Within r²SCAN+rVV10, the etch step (*NH)(*O)2SiF + HF(g) + NH3(g) → (*O)2SiF2···*NH2 + NH3(g) (HF adding across the Si-N back bond, with NH3 as the proton's relay; NH in place of one of the site's O neighbours) on hydroxylated (101) surface of α-cristobalite SiO₂ with 4.9 single silanol groups nm⁻² (1.63 nm² surface cell) is found to have a length of the newly formed Si-F bond in the product of 1.61 Å and a length of the newly formed N-H bond in the product of 1.02 Å.
The etch step (*Ge)2SiF2 + F(g) → (*Ge)SiF3 + *Ge• (F• breaking the Si-Ge back bond, from the Si side; once the site has reacted with 1 F2; Ge in place of three of the site's Si neighbours) on Si(100)-(2×1):F with one F on each dimer atom (1.18 nm² surface cell) was studied in r²SCAN+rVV10 (remark: the path was followed in a higher electronic state), where its length of the newly formed Si-F bond in the product equals 1.58 Å.